First-principles data

At the r2SCAN ΔSCF on r2SCAN+rVV10 geometries level, a surface Ti atom (bonded to 5 O, and to C of the adsorbate; 0.9 Å below the adsorbate-free surface's top heavy atom) beside the adsorbed product of the step ZnEt2 → ZnEt* + Et* on bare TiO2 rutile (110) surface (coverage 0.87 per nm²) (remark: its lab check passed, but had no case like this; its calibration, in a metal, may not carry over; the product may have lower forms; less sure, as electrons probably drifted into a level that the hole pulls down; less sure for a transition metal in a compound) shows a Ti 2p3/2 core ionization energy (relative to the vacuum level of the surface with no adsorbate, calibrated using one experimental peak) of 463.24 eV.
At the PBEsol ΔSCF on r2SCAN+rVV10 geometries level, a surface Ti atom (bonded to 5 N, and to I of the adsorbate; 0.1 Å below the adsorbate-free surface's top heavy atom; one of 2 alike) beside the adsorbed product of the step SiH2I2 → SiH2I* + I* on bare TiN(100) (coverage 0.86 per nm²) (remark: its lab check passed, but had no case like this; the program warned about the relaxation's electronic state; its calibration, in a metal, may not carry over; the product may have lower forms) shows a BE(Ti 2p3/2) relative to the Fermi edge with single-line experimental calibration of 454.92 eV.
At the r2SCAN ΔSCF on r2SCAN+rVV10 geometries level, a surface Ti atom (bonded to H and 9 Ti, and to C and Si of the adsorbate; 0.3 Å below the adsorbate-free surface's top heavy atom; one of 2 alike) beside reacted SiMe3Cl (split into C3H7Si (on Ti), 2 × H (on Ti) and Cl (on Ti)) on adsorbate-free Ti (0001) facet (coverage 0.84 per nm²) (remark: its lab check passed, but had no case like this; other products may be lower) shows a BE(Ti 2p3/2) relative to the Fermi edge with single-line experimental calibration of 453.52 eV, a Ti 2p3/2 core-level shift with respect to the substrate line of -0.21 eV, an initial-state part of BE(Ti 2p3/2) − BE(substrate Ti 2p3/2) of -0.22 eV and a screening component of the substrate-referenced titanium 2p3/2 binding-energy shift of 0.01 eV.
According to RPBE ΔSCF on r2SCAN+rVV10 geometries, a Ti atom (bonded to 4 O, and to Co of the surface) of intact adsorbed Ti(OMe)4 on clean CoSi2(111) surface with Si–Co–Si trilayer termination (coverage 0.91 per nm²) (remark: its lab check passed, but had no case like this; its calibration, in a metal, may not carry over; less sure for a transition metal in a compound) has a BE(Ti 2p3/2) relative to the Fermi edge with single-line experimental calibration of 455.77 eV.